Simulation summary

Q: What does hybrid DFT (HSE06) give for a Si dangling bond (backed by two O and one Si) near the interface of SiO2 on Si(110) (1.4 Å into the amorphous SiO2 from interface 1, total charge 0, reaction: Si-H + NH3 → Si-NH2 + H2) (remark: one path at one site in one model; an end point may not be fully relaxed; the path dips below its start; not checked against measurements)?
A: The reaction energy (negative = exothermic) is -1.18 eV.

Q: What does DFT (r2SCAN) give for a Ge dangling bond (backed by two Ge and one O) near the interface of SiO2 on Ge(001) (0.6 Å into the Ge from interface 1, total charge 0, reaction: Ge• + HCl → Ge-Cl + H) (remark: one path at one site in one model; the released atom ends up bonded, not free; an end point may not be fully relaxed; may include a change elsewhere in the stack; the path dips below its start; not checked against measurements)?
A: The reaction energy (negative = exothermic) is 0.59 eV.